DFT results

We ran GGA-PBEsol on zinc blende Al0.67Sc0.33N with Be on 2.08% of the cation sites and O on 2.08% of the anion sites (stress-free, one quasi-random Al31Sc16BeN47O cell) (remark: not checked against measurements) and found that its total energy difference with respect to the wurtzite phase is 101.1 meV per formula unit.